BaSr3Co2Pd2N2 [Fmmm] | HSE06 | electronic density of states near the Fermi level (within about 0.2 eV) 0.318 states/eV per atom